Calculated properties

the rubidium selenide Rb2Se3 (Cmc2_1) was studied in an independent-particle absorption spectrum (r2SCAN+rVV10, shifted to HSE06's gap), where its independent-particle electronic dielectric constant equals 5.18, its long-wavelength birefringence in the independent-particle approximation equals 0.644, its static refractive index in the independent-particle approximation equals 2.28, its spread in the absorption edge across light polarizations equals 0.37 eV and its calculated energy of the absorption threshold above the fundamental gap equals 0.13 eV.
GeSe (Cmc2_1) was studied in r2SCAN+rVV10 with independent particles and HSE06's gap, where its independent-particle electronic dielectric constant equals 12.40, its spread in the absorption edge across light polarizations equals 0.11 eV, its theoretical maximum solar cell efficiency for a film 30 nm thick equals 10.9 % and its absorption coefficient at 589 nm equals 10.50 per μm.
Within r2SCAN+rVV10 with independent particles and r2SCAN+rVV10's gap, the calcium tin telluride Ca2Sn3Te5 (I4/mmm) (gap: own, wavelength: 589, thickness: 500) is found to have an independent-particle electronic dielectric constant of 25.43.
Within r2SCAN with independent particles and HSE06's gap, Sr2P2Se6 (P2_1/c) is found to have an independent-particle electronic dielectric constant of 5.78, an Abbe number of 12.4, a spread in the absorption edge across light polarizations of 0.13 eV and an absorption coefficient at 589 nm of 0.00 per μm.
Within r2SCAN with independent particles and r2SCAN's gap, Mg2FeH6 (Fm-3m) is found to have an independent-particle electronic dielectric constant of 5.05 and a spread in the absorption edge across light polarizations of 0.00 eV.
Within r2SCAN with independent particles and HSE06's gap, ordered Hf0.5Zr0.5OSe (R3m) is found to have an independent-particle electronic dielectric constant of 6.82, a spread in the absorption edge across light polarizations of 0.02 eV, a theoretical maximum solar cell efficiency for a film 500 nm thick of 10.6 % and an absorption coefficient at 589 nm of 0.00 per μm.
Within r2SCAN with independent particles and HSE06's gap, Sb4O5 (Imm2) is found to have an independent-particle electronic dielectric constant of 4.67, an Abbe number of 10.7, a spread in the absorption edge across light polarizations of 0.07 eV, a theoretical maximum solar cell efficiency for a film 500 nm thick of 2.8 % and an absorption coefficient at 589 nm of 0.00 per μm.
the molybdenum oxide MoO3 (Pm-3m) (gap: HSE06, wavelength: 589, thickness: 500) was studied in r2SCAN with independent particles and HSE06's gap, where its independent-particle electronic dielectric constant equals 9.70. When MoO3 (Pnma) is measured, the electronic permittivity is 5.7.
Within r2SCAN+rVV10 with independent particles and HSE06's gap, CaB2O4-I is found to have an independent-particle electronic dielectric constant of 2.69, an Abbe number of 71.6, a spread in the absorption edge across light polarizations of 0.53 eV and an absorption coefficient at 589 nm of 0.00 per μm.
LiIn2PS2 (I-4m2) was studied in r2SCAN+rVV10 with independent particles and r2SCAN+rVV10's gap, where its independent-particle electronic dielectric constant equals 6.55 and its spread in the absorption edge across light polarizations equals 0.20 eV.
BiSeBr (Pnma) was studied in r2SCAN+rVV10 with independent particles and r2SCAN+rVV10's gap, where its independent-particle electronic dielectric constant equals 9.20 and its spread in the absorption edge across light polarizations equals 0.33 eV.
ordered Sn1.5Si0.5SF3 (P31m) was studied in r2SCAN+rVV10 with independent particles and HSE06's gap, where its independent-particle electronic dielectric constant equals 5.47, its spread in the absorption edge across light polarizations equals 0.12 eV, its theoretical maximum solar cell efficiency for a film 500 nm thick equals 11.7 % and its absorption coefficient at 589 nm equals 0.00 per μm.
Within r2SCAN with independent particles and r2SCAN's gap, the sodium nickel telluride Na2NiTe2 (Cmc2_1) (gap: own, wavelength: 2000, thickness: 500) is found to have an independent-particle electronic dielectric constant of 9.74.
Within r2SCAN with independent particles and r2SCAN's gap, ZrCuSiAs-type LaZnAsO is found to have an independent-particle electronic dielectric constant of 9.36 and a spread in the absorption edge across light polarizations of 0.63 eV.
Within r2SCAN with independent particles and HSE06's gap, CuWO2(AsO4) (Pnma) is found to have an independent-particle electronic dielectric constant of 4.40, a spread in the absorption edge across light polarizations of 0.02 eV, a theoretical maximum solar cell efficiency for a film 500 nm thick of 7.1 % and an absorption coefficient at 589 nm of 0.00 per μm.
Within r2SCAN+rVV10 with independent particles and HSE06's gap, Bi3O2SCl3 (P4mm) (gap: HSE06, wavelength: 589, thickness: 500) is found to have an independent-particle electronic dielectric constant of 8.05.
SrSbF5 (Pbcm) was studied in r2SCAN+rVV10 with independent particles and HSE06's gap, where its independent-particle electronic dielectric constant equals 2.62, its Abbe number equals 46.8, its spread in the absorption edge across light polarizations equals 0.13 eV and its absorption coefficient at 589 nm equals 0.00 per μm.
Within r2SCAN with independent particles and HSE06's gap, the strontium magnesium molybdenum nitride SrMg2MoN4 (I-42m) is found to have an independent-particle electronic dielectric constant of 5.65, an Abbe number of 15.8, a spread in the absorption edge across light polarizations of 0.05 eV and an absorption coefficient at 589 nm of 0.00 per μm.
Hg6(B3O6)(BO3) (R3) was studied in r2SCAN with independent particles and HSE06's gap, where its independent-particle electronic dielectric constant equals 4.26, its Abbe number equals 15.3, its spread in the absorption edge across light polarizations equals 0.00 eV and its absorption coefficient at 589 nm equals 0.00 per μm.
Li3AgS2 (Ibam) (gap: HSE06, wavelength: 589, thickness: 500) was studied in r2SCAN+rVV10 with independent particles and HSE06's gap, where its independent-particle electronic dielectric constant equals 4.75.
ZrOTe (P4/nmm) was studied in r2SCAN with independent particles and r2SCAN's gap, where its independent-particle electronic dielectric constant equals 10.60 and its spread in the absorption edge across light polarizations equals 0.44 eV.
KLiSiAs2 (I-4m2) was studied in r2SCAN with independent particles and r2SCAN's gap, where its independent-particle electronic dielectric constant equals 9.80 and its spread in the absorption edge across light polarizations equals 0.37 eV.
SnSb2Te4 (R-3m) was studied in r2SCAN+rVV10 with independent particles and HSE06's gap, where its independent-particle electronic dielectric constant equals 41.78, its spread in the absorption edge across light polarizations equals 0.06 eV and its absorption coefficient at 589 nm equals 105.74 per μm.
the cesium tin phosphide CsSnP (P3m1) (gap: HSE06, wavelength: 589, thickness: 500) was studied in r2SCAN with independent particles and HSE06's gap, where its independent-particle electronic dielectric constant equals 8.73.